Computed values

Formula & Space group & System & Theory & B0 [GPa] \\
\hline
Sr2LaTaO6 & R-3 & on the lattice of Ba2LaTaO6 & PBEsol & 99 \\